DFT results

According to r2SCAN meta-GGA, Sc₂MgH₂ [I4/mmm] has an ε″ (interband, 3 eV) of 5.9 and an ε″ (interband, 5 eV) of 3.0.
According to r2SCAN meta-GGA, V6Mo5Ru [Immm] has an ε″ (interband, 3 eV) of 26 and an ε″ (interband, 5 eV) of 13.
At the r2SCAN meta-GGA level, Pd₃Zn₈ [C2/m] shows an ε″ (interband, 3 eV) of 11 and an ε″ (interband, 5 eV) of 6.4.
At the r2SCAN meta-GGA level, HoNiB₄ [I4/mmm] shows an ε″ (interband, 0.5 eV) of 46, an ε″ (interband, 0.75 eV) of 40, an ε″ (interband, 1 eV) of 23, an ε″ (interband, 1.25 eV) of 22, an ε″ (interband, 1.5 eV) of 21 and an ε″ (interband, 2 eV) of 17.
At the r2SCAN meta-GGA level, ScPtZn3 [P21/m] shows an ε″ (interband, 0.5 eV) of 24, an ε″ (interband, 0.75 eV) of 39, an ε″ (interband, 1 eV) of 40, an ε″ (interband, 1.25 eV) of 47, an ε″ (interband, 1.5 eV) of 42 and an ε″ (interband, 2 eV) of 22.
At the r2SCAN meta-GGA level, Sr₂IrAu₃Sn₄ [P-4m2] shows an ε″ (interband, 0.5 eV) of 45, an ε″ (interband, 0.75 eV) of 33, an ε″ (interband, 1 eV) of 42, an ε″ (interband, 1.25 eV) of 26, an ε″ (interband, 1.5 eV) of 16 and an ε″ (interband, 2 eV) of 12.
According to r2SCAN meta-GGA, La6IrGa2 [Amm2] has an ε″ (interband, 0.5 eV) of 91, an ε″ (interband, 0.75 eV) of 63, an ε″ (interband, 1 eV) of 46, an ε″ (interband, 1.25 eV) of 38, an ε″ (interband, 1.5 eV) of 28 and an ε″ (interband, 2 eV) of 21.
At the r2SCAN meta-GGA level, Y₃Rh₇Pt₂ [R-3m] shows an ε″ (interband, 0.5 eV) of 87, an ε″ (interband, 0.75 eV) of 85, an ε″ (interband, 1 eV) of 72, an ε″ (interband, 1.25 eV) of 52, an ε″ (interband, 1.5 eV) of 37 and an ε″ (interband, 2 eV) of 25.
At the r2SCAN meta-GGA level, TbCuIn [P-62m] shows an ε″ (interband, 0.5 eV) of 30, an ε″ (interband, 0.75 eV) of 43, an ε″ (interband, 1 eV) of 34, an ε″ (interband, 1.25 eV) of 30, an ε″ (interband, 1.5 eV) of 29 and an ε″ (interband, 2 eV) of 17.
At the r2SCAN meta-GGA level, LiCaSn [P-6m2] shows an ε″ (interband, 0.5 eV) of 15, an ε″ (interband, 0.75 eV) of 6.0, an ε″ (interband, 1 eV) of 3.6, an ε″ (interband, 1.25 eV) of 4.7, an ε″ (interband, 1.5 eV) of 16 and an ε″ (interband, 2 eV) of 14.
At the r2SCAN meta-GGA level, Ba₃Al₂Si₃ [Cmcm] shows an ε″ (interband, 0.5 eV) of 17, an ε″ (interband, 0.75 eV) of 9.8, an ε″ (interband, 1 eV) of 13, an ε″ (interband, 1.25 eV) of 16, an ε″ (interband, 1.5 eV) of 15 and an ε″ (interband, 2 eV) of 18.
According to r2SCAN meta-GGA, Ca2PdIn3 [Pmm2] has an ε″ (interband, 0.5 eV) of 21, an ε″ (interband, 0.75 eV) of 24, an ε″ (interband, 1 eV) of 24, an ε″ (interband, 1.25 eV) of 14, an ε″ (interband, 1.5 eV) of 20 and an ε″ (interband, 2 eV) of 20.
At the r2SCAN meta-GGA level, Tb₂ReB₆ [Pbam] shows an ε″ (interband, 0.5 eV) of 21, an ε″ (interband, 0.75 eV) of 24, an ε″ (interband, 1 eV) of 20, an ε″ (interband, 1.25 eV) of 16, an ε″ (interband, 1.5 eV) of 12 and an ε″ (interband, 2 eV) of 12.
According to r2SCAN meta-GGA, Pd3AuGa4 [R3] has an ε″ (interband, 0.5 eV) of 16, an ε″ (interband, 0.75 eV) of 22, an ε″ (interband, 1 eV) of 25, an ε″ (interband, 1.25 eV) of 23, an ε″ (interband, 1.5 eV) of 28 and an ε″ (interband, 2 eV) of 33.
At the r2SCAN meta-GGA level, SrIrZn₃ [C2/m] shows an ε″ (interband, 0.5 eV) of 58, an ε″ (interband, 0.75 eV) of 37, an ε″ (interband, 1 eV) of 26, an ε″ (interband, 1.25 eV) of 18, an ε″ (interband, 1.5 eV) of 15 and an ε″ (interband, 2 eV) of 15.
According to r2SCAN meta-GGA, Hf2ZrNiPt2Al3 [Amm2] has an ε″ (interband, 0.5 eV) of 5.8, an ε″ (interband, 0.75 eV) of 17, an ε″ (interband, 1 eV) of 34, an ε″ (interband, 1.25 eV) of 36, an ε″ (interband, 1.5 eV) of 29 and an ε″ (interband, 2 eV) of 27.
According to r2SCAN meta-GGA, Hf₂TaB₆ [P6/mmm] has an ε″ (interband, 0.5 eV) of 24, an ε″ (interband, 0.75 eV) of 27, an ε″ (interband, 1 eV) of 21, an ε″ (interband, 1.25 eV) of 17, an ε″ (interband, 1.5 eV) of 16 and an ε″ (interband, 2 eV) of 12.
At the r2SCAN meta-GGA level, AgPdF4 [I4/mcm] shows an ε″ (interband, 0.5 eV) of 5.8, an ε″ (interband, 0.75 eV) of 8.6, an ε″ (interband, 1 eV) of 7.2, an ε″ (interband, 1.25 eV) of 2.6, an ε″ (interband, 1.5 eV) of 3.3 and an ε″ (interband, 2 eV) of 4.2.
At the r2SCAN meta-GGA level, Y4PdAl [F-43m] shows an ε″ (interband, 3 eV) of 9.4 and an ε″ (interband, 5 eV) of 7.2.
At the r2SCAN meta-GGA level, Ir2HfAl [P4/mmm] shows an ε″ (interband, 0.5 eV) of 6.6, an ε″ (interband, 0.75 eV) of 7.6, an ε″ (interband, 1 eV) of 9.5, an ε″ (interband, 1.25 eV) of 23, an ε″ (interband, 1.5 eV) of 18 and an ε″ (interband, 2 eV) of 11.
At the r2SCAN meta-GGA level, Ir [P6₃/mmc] shows an ε″ (interband, 3 eV) of 18 and an ε″ (interband, 5 eV) of 8.7.
According to r2SCAN meta-GGA, Pd₈Cu₂Se [Immm] has an ε″ (interband, 0.5 eV) of 82, an ε″ (interband, 0.75 eV) of 71, an ε″ (interband, 1 eV) of 50, an ε″ (interband, 1.25 eV) of 36, an ε″ (interband, 1.5 eV) of 27 and an ε″ (interband, 2 eV) of 18.
According to r2SCAN meta-GGA, LaRu4Ge6 [I-42m] has an ε″ (interband, 0.5 eV) of 46, an ε″ (interband, 0.75 eV) of 17, an ε″ (interband, 1 eV) of 14, an ε″ (interband, 1.25 eV) of 11, an ε″ (interband, 1.5 eV) of 15 and an ε″ (interband, 2 eV) of 14.
At the r2SCAN meta-GGA level, Pt₂ZnIn₂ [Immm] shows an ε″ (interband, 3 eV) of 9.9 and an ε″ (interband, 5 eV) of 9.1.